crystal, symmetry, system, functional, remark, result
reaction Ni(iPr-dad)2* → Ni(iPr-dad)* + iPr-dad* on Ni/Si-terminated NiSi(111) precovered with 0.6 iPr-dad per nm², -, "1.54 nm² cell, iPr-dad: 1,4-diisopropyl-1,4-diazabutadiene", rev-vdW-DF2, "this method missed its lab check on clean surfaces' barriers; the layer rearranges into a higher form than its reference, and a lower one may exist; any barrier to entering the layer is left out; DFT didn't follow the whole path", "E_a,app (from the gas-phase reactant) -0.61 eV"
clean (10-10)-oriented InN surface, -, "reaction N2H4(g) → NH2* + NH2* (dissociative adsorption; NH2 goes to the N atom and NH2 to the In atom) at two bonded surface atoms (bare In and bare N), 1.61 nm² surface cell", r2SCAN+rVV10, -, "TS distance between the two N atoms that become bonded 1.87 Å; d(N–In) at the TS (bond formed) 3.68 Å; TS bond length of the N–N bond that is cleaved 2.22 Å; lower bound on ν‡ (imaginary mode, absolute value) 714 cm⁻¹"
H-terminated Ge(111) (one H per surface Ge atom), -, "etch step (*Ge)GeH3 + HF(g) → *GeH + GeH3F(g) (HF breaking the last Ge-Ge back bond), 1.25 nm² surface cell", transition-state theory on rev-vdW-DF2//r2SCAN+rVV10, r2SCAN+rVV10 missed its lab check on barriers, "log10 reaction rate (s⁻¹ per free site, from gas, 1 Torr, 25 °C) -21.5; log10 reaction rate (s⁻¹ per free site, from gas, 1 Torr, 250 °C) -11.1; log10 reaction rate (s⁻¹ per free site, from gas, 1 Torr, 600 °C) -5.6; log10 of the forward rate constant (s⁻¹) at 25 °C, starting from the adsorbed reactant -14.6"
bare Ta(110), -, "ordered monolayer of the alkyne C20H38 (R-C≡CH → RCC* + ½ H2, R = octadecyl), 4.35 molecules per nm², 1 per cell", r2SCAN+rVV10 on rev-vdW-DF2 geometries, not checked against measurements, grafting energy per molecule from the vapour onto the ungrafted surface (favourable when negative) -5.78 eV; work function Φ of the uncoated substrate 5.01 eV
alpha-Al2O3, "R-3c, rhombohedral", "pair made of a substitutional La impurity at the Al site and an O self-interstitial, charge 0, C1 symmetry, local vibrational mode: the highest of 2, mainly a stretch of O-O", HSE06 at r2SCAN's lattice, "its lab check passed, but had no case like this", ν_harm 1154 cm⁻¹
amorphous oxide of In and Ga in the atomic ratio 1:1, -, "O atom (bonded to 3 In; 3.83 Å from the defect) at interstitial H (charge -1; as H on metal; nearest metals Ga at 1.6 Å, In at 2.0 Å, Ga at 2.7 Å, In at 2.7 Å and Ga at 3.3 Å)", r2SCAN, "not checked against measurements; a learned potential made the glass; usually not the lowest form at this charge; without the cell's charged background, about 0.2 eV higher per unit of positive charge; with the core hole its sign may differ", "initial-state contribution to the O 1s binding energy shift from the average over O atoms in the defect-free film -0.61 eV; O 1s BE shift (initial state only, same atom, defective minus pristine) 0.16 eV"
Al3Sc, "Pm-3m, cubic", "substitutional Mg on the Sc sublattice at an anti-phase boundary on (111), displacement vector 1/2[1-10], relative to its bulk site", PBEsol on rescaled r2SCAN geometries (VASP), not checked against measurements; the reference site may not be converged, "relative energy of the site adjacent to 11 Al and 1 Sc atoms at a distance of 1.2 Å from the middle of the fault -0.485 eV; E_seg (3.5 Å from the fault midplane, coordinated by 12 Al) -0.174 eV"
"capacitor at V = 0 (film: wurtzite Ga0.67Sc0.33N (0001), both electrodes: RhAl (001) with Al termination)", -, "film thickness: 8 cation planes, alloy order: zigzag minority-cation chains, electrodes: CsCl-type RhAl strained to the film, interfaces: abrupt, single domain", PBEsol on r2SCAN+rVV10 geometries, not checked against measurements, electric field across the film thickness (negative when opposing the polarisation) 6.2 MV/cm
clean (110) surface of GaAs strained in-plane by +1.5%, -, "reaction AsH3(g) → AsH2* + H* (dissociative adsorption; AsH2 goes to the Ga atom and H to the As atom) at two bonded surface atoms (bare Ga and bare As), 1.39 nm² surface cell", r2SCAN+rVV10, -, "ZPE correction to the activation barrier, relative to the adsorbed state -0.10 eV; zero-point correction to E_TS, with the separated reactants as the zero of energy -0.04 eV; ΔZPE_ads before reaction 0.06 eV; zero-point energy correction to the reaction energy from the separated reactants to the product 0.03 eV"
the gas-phase protolysis MoO(OH)3Cl + H2O → MoO(OH)4 + HCl, -, -, transition-state theory with Eckart tunneling on PBE0-D3(BJ)//ωB97X-D3(BJ), the same calculation in ωB97M-V missed its lab check on rates, "log10 k at 100 °C (high-pressure limit, k in cm³ molecule⁻¹ s⁻¹) -15.2; log10 k at 200 °C (high-pressure limit, k in cm³ molecule⁻¹ s⁻¹) -14.7; log10 k at 300 °C (high-pressure limit, k in cm³ molecule⁻¹ s⁻¹) -14.5; log10 k at 400 °C (high-pressure limit, k in cm³ molecule⁻¹ s⁻¹) -14.4"
formation of Al(N(CH3)2)3Cl* and RuCl3* from Al(N(CH3)2)3* and RuCl4* on the Al/Ru termination of RuAl(110), -, -, rev-vdW-DF2, this method missed its lab check; further bonds break past the saddle, activation energy relative to the separately adsorbed reactants 1.06 eV
SiH2Cl2 on Ru/Si-terminated CsCl-type RuSi(110) precovered with 12.3 O atoms per square nanometre, -, surface cell area 0.97 nm², rev-vdW-DF2, the surface itself rearranges; it may split as it lands; the layer has a lower arrangement that the search missed; the search may have missed a lower arrangement of the layer; may include a further rebuilding of the surface, chlorine–silicon bond length in the adsorbate 2.06 Å; silicon–hydrogen bond length in the adsorbate 1.48 Å
the gas-phase oxidative addition Ir(hfac)(CO)2 + SiH2Cl2 → Ir(SiH2Cl)(hfac)Cl(CO)2, -, hfac: hexafluoroacetylacetonate, ωB97X-D3(BJ), -, Hirshfeld (stockholder) charge of iridium in the product 0.20 e
the reaction 1/2 [ScBr3]2(g) + 5/2 SiH3CH3(g) → ScSi(s) + 3/2 SiBr2(g) + 5/2 H2(g) + 5/2 CH4(g), -, -, ωB97M(2) with measured sublimation enthalpies and rev-vdW-DF2's formation energy of the solid, the same calculation in ωB97M-V missed its lab check, reaction enthalpy at 298 K 2.82 eV
wurtzite AlN, -, "W at an interstitial site, uncharged", PBEsol (partly with r2SCAN force constants) + T-matrix, "not checked against measurements; from a small supercell, whose images affect the defect strongly", "lowest resonant phonon-scattering frequency, sharp or broad, from the scattering phase shifts 4.5 THz"
α-BeO, -, "substitutional B impurity at the Be site, spin magnetic moments of 0 and 1 μB in charge states +1 and 0, respectively", HISS + one-dimensional multiphonon theory with HSE06 coupling, "one charge is never the lowest (negative U); one vibration describes it poorly; from an extrapolated curve; other routes probably dominate; such values missed their lab check badly, and real capture can be far faster", "electron capture cross-section σ_n at 300 K via direct multiphonon emission, defect charge q = +1 before capture 9.3e-18 cm²"